formula	space group	method	calculated bandgap [eV]
AgAl3As2Te2	P-4m2, tetragonal	DFT-HSE06	1.6